PET-MAD-S 1.6 (machine-learned potential) predicts that Al13P2 [R-3m] has a bulk modulus of 54 GPa.
PBEsol predicts that PtHf3 [Pm-3n] has a bulk modulus of 159 GPa.
HSE06 predicts that SnNi5Mg [P4/mmm] has a bulk modulus of 139 GPa.
MACE-MPA-0 (machine-learned potential) gives Ni4PdPtMn2 [Pmm2] a bulk modulus of 184 GPa.
PET-OMAD-S (machine-learned potential) predicts that CuZn3Hg2Mg2S8 [Pm] has a bulk modulus of 65 GPa.
SevenNet-l3i5 (machine-learned potential) gives Al2FeTi4O [P-3m1] a bulk modulus of 103 GPa.
MACE-MPA-0 (machine-learned potential) gives Zn4Au4Ge [I4/mmm] a bulk modulus of 97 GPa.
PET-OMat-S (machine-learned potential) gives NbTi3N [Pm-3m] (fixed Hf3NbN cell) a bulk modulus of 79 GPa.
r²SCAN gives PdTa3 [Cmmm] (pressurized to 8 GPa) a bulk modulus of 240 GPa.
PET-MAD-S 1.6 (machine-learned potential) predicts that CdPo [F-43m] has a bulk modulus of 37 GPa.
PBEsol predicts that Pt3Fe [R-3m] has a bulk modulus of 257 GPa.
PBEsol+D3(BJ) predicts that Pt3Nb [Pm-3m] (fixed NbIr3 cell) has a bulk modulus of 382 GPa.
r²SCAN gives FrKNaBi [P-3m1] a bulk modulus of 11 GPa.
BEEF-vdW gives KHBr2 [I4/mcm] a bulk modulus of 12 GPa.
r2SCAN+D3(BJ) predicts that VW2S5Te [P3m1] has a bulk modulus of 54 GPa.
PET-OMat-S (machine-learned potential) gives MnVCaP2 [I-4m2] a bulk modulus of 54 GPa.
PET-MAD-S 1.6 (machine-learned potential) gives In2CaSr2As4 [C2/m] a bulk modulus of 42 GPa.
r²SCAN predicts that Zr4HfMoN6 [C2/m] has a bulk modulus of 163 GPa.
r²SCAN predicts that Cr4Ta3 [I4/mmm] has a bulk modulus of 236 GPa.
PBEsol predicts that Fe5Gd3O12 [Ia-3d] (remark: doubtful: the run may have ended in a false, metastable or unconverged electronic or spin state) has a bulk modulus of 173 GPa.
PET-MAD-S 1.6 (machine-learned potential) predicts that ScInTe2 [P-3m1] has a bulk modulus of 29 GPa.
HSE06 predicts that CoRu4Mo3 [Cmm2] has a bulk modulus of 302 GPa.
SevenNet-0 (machine-learned potential) gives BaTa4O6 [P4/mmm] a bulk modulus of 147 GPa.
PET-OMat-S (machine-learned potential) gives Nb2TaVSn4Sb4 [I4mm] a bulk modulus of 100 GPa.
PET-OMAD-S (machine-learned potential) gives ZnPt2IrSc4 [R-3m] a bulk modulus of 128 GPa.
HSE06 predicts that Hf3B2 [P4/mbm] has a bulk modulus of 166 GPa.
PBEsol gives Nb6MnMg [Pm-3] a bulk modulus of 174 GPa.
MACE-MPA-0 (machine-learned potential) gives Mn3STe2 [P3m1] a bulk modulus of 36 GPa.
EAM (force field) predicts that Cu5PtCo [R3m] has a bulk modulus of 137 GPa.
PBEsol predicts that Sc2O3 [P6_3/mmc] (fixed Ga2O3 cell) has a bulk modulus of 326 GPa. In the lab, unstrained Sc2O3 (Ia-3) shows a bulk modulus of 154 GPa.
HSE06 predicts that CoGe2 [P4_2/mnm] has a bulk modulus of 126 GPa.
SevenNet-l3i5+D3(BJ) (machine-learned potential) gives PtMnO4 [C2/m] a bulk modulus of 62 GPa.